## a-InGaZnO4 (cooling rate 3 K/ps), O atom (bonded to 1 In, 1 Ga and 1 Zn; to 2 In, 1 Ga and 1 Zn without the defect; 3.70 Å from the defect) at interstitial H (charge -1; as a hydroxyl; nearest metals Ga at 2.4 Å, In at 2.6 Å, Ga at 2.7 Å, Ga at 2.9 Å and Zn at 3.1 Å)
HSE06 on r2SCAN geometries results
remark: such values missed their lab check; a learned potential made the glass; metals trap two of the electrons, and in HSE06 such forms are almost never as stable as charge +1
¹⁷O C_Q: -3.29 MHz

## NH3⁺ formation by elimination of neutral TiF from gas-phase TiF(NH3)⁺
ωB97M-V//ωB97X-D3(BJ) results
remark: not checked against measurements
energy change on dissociation at 0 K: 5.37 eV